{"formula": "Sn2CuSrSi", "sg": "I4mm", "case": "in the SrPtSn2Si lattice", "xc": "PBEsol", "density of states within about 0.2 eV of the Fermi level [states/eV per atom]": 0.232}
{"formula": "HgPt2Fe", "sg": "P4/mmm", "xc": "PBEsol+SOC", "density of states within about 0.2 eV of the Fermi level [states/eV per atom]": 0.690, "largest spin moment on one atom [μB]": 3.014, "largest orbital moment on one atom, in size [μB]": 0.057}
{"formula": "rock-salt InP", "sg": "Fm-3m", "case": "uniaxially strained by -0.75% along [111]", "xc": "revTPSS", "density of states within about 0.2 eV of the Fermi level [states/eV per atom]": 0.523, "mean Fermi velocity [10⁵ m/s]": 7.164, "energy relative to the unstrained cell [meV/atom]": 0.384, "uniaxial stress, positive in tension [GPa]": -0.610}
{"formula": "Pd3S2", "sg": "R32", "xc": "HSE06", "density of states within about 0.2 eV of the Fermi level [states/eV per atom]": 0.280}
{"formula": "AlCuTi", "sg": "P63/mmc", "xc": "vdW-DF3-opt1", "density of states within about 0.2 eV of the Fermi level [states/eV per atom]": 0.941}
{"formula": "Cu3PtSr2", "sg": "R-3m", "case": "in the Sr2PtPd3 lattice", "xc": "r²SCAN+SOC", "density of states within about 0.2 eV of the Fermi level [states/eV per atom]": 0.473}
{"formula": "AlGaLa", "sg": "P63/mmc", "xc": "vdW-DF-cx", "density of states within about 0.2 eV of the Fermi level [states/eV per atom]": 0.624}
{"formula": "CuTa2Zr2", "sg": "I4/mmm", "xc": "HSE06", "density of states within about 0.2 eV of the Fermi level [states/eV per atom]": 0.843}
{"formula": "PtV", "sg": "P4/mmm", "case": "-1% biaxial strain parallel to (001)", "xc": "LDA", "density of states within about 0.2 eV of the Fermi level [states/eV per atom]": 0.697, "mean Fermi velocity [10⁵ m/s]": 4.675}
{"formula": "MgZrRhCu", "sg": "F-43m", "xc": "PBEsol", "density of states within about 0.2 eV of the Fermi level [states/eV per atom]": 0.724, "mean Fermi velocity [10⁵ m/s]": 4.594, "shear modulus (Hill average) [GPa]": 42.54, "Young's modulus (Hill average) [GPa]": 115.4, "elastic constant C11 [GPa]": 168.1, "elastic constant C12 [GPa]": 116.5}
{"formula": "Ca2Au2PBi", "sg": "P3m1", "case": "at 4 GPa", "xc": "r²SCAN", "density of states within about 0.2 eV of the Fermi level [states/eV per atom]": 0.080}
{"formula": "ZnCoRhTa", "sg": "I-4m2", "case": "at 10 GPa", "xc": "LDA", "density of states within about 0.2 eV of the Fermi level [states/eV per atom]": 0.355, "mean Fermi velocity [10⁵ m/s]": 5.266}
{"formula": "AgLaSi", "sg": "I41md", "xc": "rMS-RPBEl", "density of states within about 0.2 eV of the Fermi level [states/eV per atom]": 0.748}
{"formula": "Co5Cr", "sg": "P4/mmm", "xc": "LDA", "density of states within about 0.2 eV of the Fermi level [states/eV per atom]": 1.452, "spin polarisation near the Fermi level [%]": -32.35, "largest spin moment on one atom [μB]": 1.554}
{"formula": "GaHf2C", "sg": "P63/mmc", "xc": "r²SCAN", "density of states within about 0.2 eV of the Fermi level [states/eV per atom]": 0.274}
{"formula": "Al2AuZr", "sg": "P4/mmm", "case": "in the ZrAuGa2 lattice", "xc": "r²SCAN", "density of states within about 0.2 eV of the Fermi level [states/eV per atom]": 0.380, "mean Fermi velocity [10⁵ m/s]": 6.402, "Drude plasma energy (mean over directions) [eV]": 5.185, "Drude plasma energy (in the basal plane) [eV]": 4.978, "Drude plasma energy (along c) [eV]": 5.575, "resistivity times mean free path, ρλ (mean over directions) [10⁻¹⁶ Ω m²]": 13.07}